Computed values

At the r²SCAN level, an O atom (bonded to 2 In and 2 Zn at 1.96 to 2.24 Å) in amorphous indium zinc oxide with an atomic In:Zn ratio of 1:2 (quenched structure 3, no defects) (remark: such values missed their lab check; a learned potential made the glass) shows a ¹⁷O quadrupolar coupling constant C_Q of 2.74 MHz and an electric field gradient asymmetry parameter of 0.87.

At the HSE06 on r²SCAN geometries level, an O atom (bonded to 2 Ga and 1 Zn; 1.67 Å from the defect) at an O vacancy (charge +2; the missing O was bonded to 2 Ga and 1 Zn; nearest metals Ga at 1.9 Å, Zn at 2.1 Å, Ga at 2.6 Å, Ga at 3.4 Å and Ga at 3.4 Å) in amorphous oxide with a metal composition of In:Ga:Zn = 1:4:1 (remark: such values missed their lab check; a learned potential made the glass; includes a lasting rearrangement of the glass) shows a ¹⁷O quadrupolar coupling constant C_Q of 6.84 MHz.

According to PBEsol on r²SCAN geometries, dissolved Sb in RuSi (space group Pm-3m) (rich limits set by the pure elements or spontaneous vacancies, ignoring other compounds) (remark: not checked against measurements) has an equilibrium E_a for interstitial diffusion from the ground-state site, Ru-rich of 9.36 eV and an equilibrium E_a for interstitial diffusion from the ground-state site, Si-rich of 8.44 eV.

At the HSE06 on r²SCAN+rVV10 geometries level, 2H-stacked MoTe2 (P63/mmc) in which osmium substitutes for 4.17% of the molybdenum atoms (impurity density 5.4×10²⁰ cm⁻³) (bulk vdW solid, neutral dopant array, undoped-host lattice parameters from r2SCAN+rVV10, site point group mm2, SOC off) (remark: not checked against measurements) shows a calculated band gap E_g of the undoped host of 1.180 eV.

At the PBEsol + non-self-consistent spin-orbit coupling on rescaled r²SCAN geometries level, a free-standing (100) slab, 2.9 nm thick, of Al2Au (space group Fm-3m) (19 atomic layers thick, Al-terminated top and bottom, current in the [001] direction at 300 K) (remark: not checked against measurements) shows a ballistic conductance per width G/W at -0.2 eV relative to the Fermi level of 22.4 G₀/nm, a ballistic conductance per width G/W at -0.1 eV relative to the Fermi level of 21.9 G₀/nm, a ballistic conductance per width G/W at +0.1 eV relative to the Fermi level of 22.5 G₀/nm and a ballistic conductance per width G/W at +0.2 eV relative to the Fermi level of 21.2 G₀/nm.

According to LAK on r²SCAN geometries, an O atom (bonded to 3 Ga; 3.70 Å from the defect) (the lower in coupling of 2 such) at an O vacancy holding one H (charge -1; as H on metal; the missing O was bonded to 4 Ga; nearest metals Ga at 1.4 Å, Ga at 1.8 Å, Ga at 2.3 Å, Ga at 2.5 Å and Ga at 3.3 Å) in amorphous In-Ga oxide (In:Ga = 1:5) (remark: such values missed their lab check; a learned potential made the glass; it may ionize in a larger cell; metals trap two of the electrons, and in HSE06 such forms are almost never as stable as charge +1) has a ¹⁷O quadrupolar coupling constant C_Q of 2.96 MHz.

At the ωB97X-D3(BJ) level, the pre-reactive complex of the abstraction IrCl(CO)3 + SiH3 → Ir(CO)3 + SiH3Cl in the gas phase (total electron spin 1/2) shows an entropy change from the isolated reactants at 298 K and 1 bar of -152.9 J/(mol K), an Ir–Si bond length (additional bond between the reactants) of 2.40 Å, a Mayer bond order of the extra iridium–silicon bond connecting the two reactant fragments of 0.76, a Hirshfeld group charge Q of the atoms originating from the first reactant of 0.04 e and an excess of spin-up over spin-down electrons on the first reactant's atoms of 0.83.

At the rev-vdW-DF2 level, atomic Si adlayer on the Al/Cu-terminated θ-CuAl2(101) surface (cell cross-section 1.41 nm^2) (remark: the surface itself rearranges) shows a φ (coverage 12.8 nm⁻²) of 4.60 eV, a Δq_Bader per adsorbate (mean, negative for electron gain) at 12.8 nm⁻² of -0.29 e, a φ (coverage 14.9 nm⁻²) of 4.59 eV and a Δq_Bader per adsorbate (mean, negative for electron gain) at 14.9 nm⁻² of -0.24 e.

At the RPBE//rev-vdW-DF2 level, the reaction Ru(dmbd)(CO)3* → Ru(CH3C(CH)C(CH2)CH3)(CO)3* + H* on Ru(10-15) precovered with 1.2 dmbd per nm² (1.69 nm² cell, dmbd: 2,3-dimethylbutadiene) (remark: the clean surface was searched harder than the layer; it binds differently on the clean surface) shows a difference in gas-referenced transition-state energy between the covered and clean surfaces (covered − clean) of 1.27 eV.

According to a collision-limit estimate on r²SCAN-D4//PBE0-D3(BJ), the gas-phase reaction Cu(acac)(PF3) → Cu(acac) + PF3 (acac: acetylacetonato) (remark: not checked against measurements) has a log10 of the upper limit to the high-pressure-limit rate constant (s⁻¹) at 200 °C of -1.1, a log10 of the upper limit to the high-pressure-limit rate constant (s⁻¹) at 300 °C of 2.3 and a log10 of the upper limit to the high-pressure-limit rate constant (s⁻¹) at 400 °C of 4.7.

At the r²SCAN molecular dynamics level, the recoil ejection of S from the surface of molybdenum (100) (clean starting surface, added sulfur coverage 1.3 nm⁻²) (outermost S atom with 5 S-Mo bonds to the surface, recoil along the outward surface normal, 0.79 nm² cell, 0 K) (remark: not checked against measurements; r2SCAN probably overstates the slab's magnetism) shows an estimated final outward KE of ejected S following a recoil of 7.391 eV of 0.22 eV and an estimated final outward KE of ejected S following a recoil of 10.02 eV of 2.93 eV.

At the LAK on r²SCAN geometries level, InGaZnO4 (R3m) with P on 11.1% of the In sites (1.4×10²¹ cm⁻³) (crystal with Ga and Zn in separate layers, periodic array of neutral dopants, at the undoped r2SCAN lattice, site symmetry m, no spin-orbit coupling) (remark: not checked against measurements; another form is close in energy, and other methods may prefer it) shows a CB velocity ratio (doped/undoped, corrected for zone folding, at the E_F expected for 1 e⁻ per dopant) of 0.92, a spectral weight of the unfolded conduction band at the hypothetical E_F for n = N_dopant of 85 %, a site-projected CB weight on P (at the filling level for 1 electron/dopant) of 2.0 % and a replaced-atom character of the undoped conduction band at the energy corresponding to a filling of one electron per dopant of 2.9 %.

According to r²SCAN+rVV10, the etch step (*Ge)SiBr3 + Br(g) → *Ge• + SiBr4(g) (Br• breaking the last Si-Ge back bond, from the Si side) on Ge(111) with one H on each top Ge atom (1.25 nm^2 surface supercell) (remark: the gas has taken charge in one state, which semilocal DFT tends to put too low; without the halogen atom's spin-orbit coupling) has a ZPVE correction to the adsorption energy before reaction of 0.01 eV.

At the rev-vdW-DF2 level, Al/Ru-terminated RuAl(110) with adsorbed CNH shows a q_Bader(ads) of -0.58 e, an adsorption-induced work function change at a coverage of one adsorbate per 1.01 nm² of -0.44 eV and a highest adsorbate normal-mode frequency (harmonic approximation) of 3453 cm⁻¹.

According to LAK on r²SCAN geometries, an O atom (neighbours In at 2.20 Å (which has 6 O), In at 2.22 Å (6 O), In at 2.23 Å (5 O), In at 2.28 Å (5 O); 2.51 Å from the defect) at interstitial H (charge -1; as H on metal; nearest metals In at 1.9 Å, In at 1.9 Å, Ga at 3.2 Å, Ga at 3.3 Å and Ga at 3.3 Å) in amorphous oxide with a metal composition of In:Ga:Zn = 3:1:1 (remark: such values missed their lab check; a learned potential made the glass; usually not the lowest form at this charge) has a ¹⁷O quadrupolar coupling constant C_Q of 2.05 MHz and an electric field gradient asymmetry parameter of 0.59.

According to PBEsol, the band of the skeletal bend at CH bonded to two C and Hf (mixed with the skeletal bend at Hf bonded to five C and three O; bend of CH bonded to two C and Hf; 2 modes per cell) at the reacting site after the step O-H* + (O)2Hf(C5H5)(NMe2)* → (O)3Hf(C5H5)* + HNMe2 (earlier: HfCp(NMe2)3 binds at O-H and loses NMe2 as HNMe2, then the grafted group loses NMe2 as HNMe2 to another O-H) on amorphous SiO2 slab bearing 4.1 OH per square nanometer of surface (supercell cross-section 1.5 nm²) (remark: not checked against measurements; one small patch, and a learned potential made the glass; the product may have lower forms; rough, from few k-points) has an infrared intensity per cell, sum of the two in-plane polarizations of 3.4 km/mol.

At the r²SCAN+rVV10 level, a single Nb adatom at an A step (with a square microfacet) of Ir(111) (remark: this method missed its lab check on metal adatoms) shows an E_ads at the step foot (vs. free atom, negative = bound) of -8.705 eV.

According to PBEsol, the band of the Si-N stretch of NH bonded to Al and Si (mixed with the skeletal bend at Si bonded to three C and N; one mode per cell) at the reacting site after the step N-H* + SiMe3(NMe2) → N-SiMe3* + HNMe2 on AlN(10-10) with 1 ML NH2 atop surface Al and 1 ML H atop surface N (one per site) (supercell cross-section 0.9 nm²) (remark: the product may have lower forms) has a harmonic vibrational wavenumber ν̃ of 905 cm⁻¹.

According to LAK on r²SCAN geometries, GaN (P63mc) with Pb on 2.78% of the Ga sites (1.2×10²¹ cm⁻³) (periodic array of neutral dopants, at the undoped r2SCAN lattice, no spin-orbit coupling) (remark: not checked against measurements) has a calculated VBM-referenced mean energy of the in-gap impurity band (IB) for majority spin of 2.08 eV, a calculated bottom of the majority-spin impurity band in the band gap, measured from the valence band maximum of 1.72 eV, a calculated top of the majority-spin in-gap impurity band relative to the VBM of 2.15 eV, an in-gap impurity band filling (majority spin) of 100 %, a Pb contribution to the majority-spin impurity band in the band gap of 32 % and a contribution of the atoms neighboring Pb to the majority-spin in-gap impurity band of 53 %.

At the HSE06 level, Nb on Zr's site next to interstitial F in monoclinic ZrO2 (space group P21/c) (charge -2, spin 1, about C1 symmetry, nucleus: Zr with 7 O at 2.08 to 2.25 Å, 3.51 Å from the atom with the most spin) shows a Voronoi atomic spin population ρ of 0.007 electrons, a l = 0 projected spin population in the atom's PAW sphere of 0.002 electrons and a d contribution to the site's PAW-sphere spin magnetisation of 0.005 electrons.

According to LAK on r²SCAN geometries, an O atom (bonded to 2 In and 1 Ga; 2.43 Å from the defect) at an O vacancy holding two H (charge 0; as two H on metals; the missing O was bonded to 2 In and 2 Ga; nearest metals Ga at 1.6 Å, Ga at 1.9 Å, In at 2.9 Å, In at 3.4 Å and In at 3.5 Å) in amorphous In-Ga-Zn oxide (In:Ga:Zn = 3:2:1) (remark: such values missed their lab check; a learned potential made the glass; includes a lasting rearrangement of the glass) has a ¹⁷O quadrupolar coupling constant C_Q of 5.51 MHz.

At the PBEsol level, NaCl (space group Fm-3m) (under [111] uniaxial tensile stress) (remark: past the first instability in r2SCAN) shows a tensile Cauchy stress σ at a strain of 22.5% of 7.67 GPa, a tensile Cauchy stress σ at a strain of 25% of 8.43 GPa, a tensile Cauchy stress σ at a strain of 27.5% of 9.13 GPa, a tensile Cauchy stress σ at a strain of 30% of 9.75 GPa, a tensile Cauchy stress σ at a strain of 32.5% of 10.3 GPa and a tensile Cauchy stress σ at a strain of 35% of 10.8 GPa.

According to HISS, Ga substituting for As near the interface of Al2O3 with the cation-terminated In0.5Ga0.5As(001) surface (In0.5Ga0.5As side of interface 2 between the lower cation-terminated In0.5Ga0.5As(001) surface and Al2O3, depth 0.7 Å, site bonded to 2 Ga and 2 In) (remark: one site in one model; shallow levels aren't counted; includes a wider rearrangement of the stack; the defect moves or rebonds away from this site) has an equilibrium charge state with E_F = E_VBM of In0.5Ga0.5As of 2 e and an equilibrium charge state with E_F at the conduction band edge of In0.5Ga0.5As of 0.00 e.

According to HSE06, a near-interface H interstitial at HfO2 on GaAs(110) (5.4 Å into the amorphous HfO2 from interface 1, the upper (110) face of GaAs against HfO2, bonded to 1 O at charge +1, bonded to 2 Hf at charge -1) (remark: one site in one model; one charge is only metastable; the H stays a proton, with its electrons on the stack's own atoms; this method missed its lab check; includes rebonding) has a configuration-coordinate difference ΔQ between the 0 and -1 charge states of 12.3 amu^½ Å.